DFT results

compound	symmetry	functional	result
Ce2PtIn8	P4/mmm	r2SCAN	mean atomic volume 24.7 Å³ per atom
LaY$_2$AlN	P4/mmm	r2SCAN	NN Y–N separation 2.41 angstrom; NN La–N separation 2.52 angstrom; NN La–Al separation 3.41 angstrom
TlSrPuBr6	P-31c	r²SCAN+rVV10 shifted to the HSE06 gap	optical absorption edge at 1 μm⁻¹ (direct transitions only) 3.66 eV; calculated absorption onset relative to the band gap 0.31 eV; optical absorption edge at 10 μm⁻¹ (direct transitions only) 5.72 eV; α$_{direct}$ at λ = 589 nm 0.00 per μm; ideal PCE at 0.5 μm absorber thickness (direct transitions only) 0.3 %
Ac$_2$(CN$_2$)S$_2$	C2/m	r2SCAN	average Bader volume of Ac 24.3 Å3; average Bader volume of C 6.2 Å3; average Bader volume of N 17.0 Å3; average Bader volume of S 33.6 Å3
TiGeTe4	Cmc21	r²SCAN+rVV10	centre of gravity of the occupied Te 5s states with respect to the top of the valence band -11.32 eV; number of electrons in occupied 5p states per Te atom 4.2; centre of gravity of the occupied Te 5p states with respect to the top of the valence band -2.97 eV
Na$_2$MgMnCl$_6$	R3	r²SCAN+U	size of the Mn NMR quadrupolar coupling C$_Q$ 0.828 MHz; highest Mn NQR frequency 0.248 MHz
V$_5$Mo$_4$Ni	P4/mmm	r2SCAN	C$_{11}$ 378 GPa; C$_{12}$ 160 GPa; C$_{13}$ 146 GPa; C$_{33}$ 366 GPa; C$_{44}$ 44.2 GPa; C$_{66}$ 54.3 GPa
HfO$_2$	C2/m	r2SCAN	C$_{11}$ 298 GPa; C$_{12}$ 130 GPa; C$_{13}$ 122 GPa; C$_{22}$ 305 GPa; C$_{23}$ 93.5 GPa; C$_{33}$ 362 GPa
Nb$_2$V$_2$W$_3$	C2/m	r2SCAN	bare plasma frequency ω$_{pl}$ 5.78 eV; rms Fermi velocity ⟨v_F²⟩^(1/2) 4.66 ×10⁵ m/s; ρ$_{0λ}$ product 7.66 ×10⁻¹⁶ Ω m²; plasma frequency along the direction where it is lowest 4.81 eV; max. plasma freq. 6.74 eV; ρ$_{0λ}$ along the best axis 5.64 ×10⁻¹⁶ Ω m²
V$_2$CTe$_2$	R$\bar{3}$m	r²SCAN+rVV10	reflectance (λ = 450 nm) 48 %; reflectance (λ = 550 nm) 39 %; reflectance (λ = 633 nm) 52 %; reflectance (λ = 650 nm) 52 %
HfNi$_5$Ge	P4/mmm	r2SCAN	CIELAB lightness L* 82; colour parameter a* 0.00; b* coordinate in CIELAB colour space 4; CIE 1976 a,b chroma 4
Rb$_3$Cl$_2$F	Immm	r²SCAN+rVV10 shifted to the HSE06 gap	RI (long-wavelength limit) 1.53; electronic dielectric constant 2.33; n at 589 nm 1.54; optical anisotropy Δn in the long-wavelength limit 0.009; birefringence value (Δn) at λ = 589 nm 0.010; reciprocal dispersive power 56